formula, space group, case, method, remark, result
rhombohedral lanthanum titanium trioxide, R-3c, -, r2SCAN+U, -, mass density 6.22 g/cc; formation energy ΔEcp relative to the most competing phases 11 meV/atom
HgZn4Se5, I-4, (211) surface, r2SCAN+rVV10, -, surface formation energy 0.64 J/m²
cubic NaCrTe2, Fd-3m, -, r2SCAN+rVV10, -, cell volume per atom 25.5 A^3/atom
orthorhombic MgZrFe2Co2, Imm2, -, r²SCAN, -, formation energy from the elements -0.15 eV per atom
orthorhombic Cs3Tl2Sn4, Immm, -, r²SCAN, -, magnetic moment 0.00 μB per atom
orthorhombic ZrV10O16, C222, -, r2SCAN+U, -, bulk modulus B0 155 GPa
LaCu2InO5, Pc, -, r²SCAN, -, highest magnetic moment on any atom 0.64 μB; Js 0.00 T; FM stabilisation energy against the most favourable competing order -1 meV per magnetic atom
monoclinic Cu4MgO3, C2/c, -, r²SCAN, -, magnetic moment 0.00 μB per atom
rhombohedral Ca4RuO6, R-3c, -, r²SCAN, -, bulk modulus B0 119 GPa
cubic Na2MoTcO6, Fm-3m, -, r2SCAN+U, -, magnetic moment 0.00 μB per atom
triclinic Ga6B, P1, -, r²SCAN, -, magnetic moment 0.00 μB per atom
monoclinic vanadium dioxide fluoride, Cc, -, r²SCAN, -, formation energy from the elements -2.61 eV per atom
tetragonal W3Ni, P4/mmm, -, r²SCAN, the magnetic order is undecided, highest magnetic moment on any atom 0.15 μB; Js 0.00 T; Fermi-level spin polarization magnitude 1 %; FM stabilisation energy against the most favourable competing order 1 meV per magnetic atom
triclinic Zr3NS4O17F5, P1, -, r²SCAN, -, magnetic moment 0.00 μB per atom
cubic HfPdGe, F-43m, -, r²SCAN, -, cell volume per atom 18.9 A^3/atom
tetragonal Fe4Pt3Ga, I4/mmm, -, r²SCAN, -, cell volume per atom 13.7 A^3/atom
trigonal triberyllium dinitride, P-3m1, -, r²SCAN, -, magnetic moment 0.00 μB per atom
orthorhombic CaRuSiSe5, P2_12_12_1, -, r²SCAN, -, mass density 5.12 g/cc; formation energy ΔEcp relative to the most competing phases 212 meV/atom; cohesive energy 3.97 eV per atom; DOS at the Fermi level 0.17 per eV per atom
triclinic HfSbSiSe6, P-1, -, r2SCAN+rVV10, -, cell volume per atom 26.7 A^3/atom
hexagonal Y4C2SBrCl, P6_3mc, -, r²SCAN, -, cell volume per atom 22.4 A^3/atom
monoclinic Ba2VO4, P2_1/c, -, r2SCAN+U, -, cell volume per atom 17.3 A^3/atom
tetragonal AlV2O4, I4_1/amd, -, HSE, -, HSE06-calculated average altermagnetic (AM) splitting of opposite-spin bands 0.228 eV
Co2Ni13, P-1, -, r²SCAN, -, mass density 9.26 g/cc; formation energy ΔEcp relative to the most competing phases 8 meV/atom; cohesive energy 4.66 eV per atom; DOS at the Fermi level 1.03 per eV per atom
triclinic LaAu2InO4, P-1, -, r²SCAN, -, cell volume per atom 16.2 A^3/atom
FeCoPd2As2, P-4m2, -, r²SCAN, the magnetic order is undecided, magnetic moment 0.00 μB per atom
monoclinic Ta2MoN5, C2/m, -, r²SCAN, -, cell volume per atom 12.2 A^3/atom
monoclinic MoSe, C2/m, -, r²SCAN, -, cell volume per atom 20.4 A^3/atom
SrNiO(BO3), Pnma, -, r2SCAN+U, -, cell volume per atom 11.3 A^3/atom
hexagonal Ba5Tc6O18, P-6m2, -, r²SCAN, -, magnetic moment 0.00 μB per atom
orthorhombic PbFe2O4, Ama2, -, HSE, -, cell volume per atom 15.7 A^3/atom
4Ha-niobium(IV) selenide, -, -, r2SCAN+DMFT at 600 K with a fixed double counting, -, magnetic-ion share of the DMFT DOS at the gap edge where that share is smaller (0 if gapless or if a wide band sets the gap) 0.00 %
monoclinic FeReF7, P2_1, -, r2SCAN+U+rVV10, -, highest magnetic moment on any atom 4.06 μB; Js 0.00 T; FM stabilisation energy against the most favourable competing order -113 meV per magnetic atom